{"compound": "GaSn11 intermetallic", "space_group": "No. 8", "system": "-2.4% (001) biaxial strain, out-of-plane dimension fixed", "method": "MACE-MPA-0 (machine-learned potential)", "energy relative to the unstrained cell [meV/atom]": 11.77, "mean in-plane stress, positive in tension [GPa]": -3.067}
{"compound": "AuIn4", "space_group": "Ccce", "system": "-2% biaxial strain in the (010) plane", "method": "r2SCAN", "remark": "doubtful", "energy relative to the unstrained cell [meV/atom]": 3.107}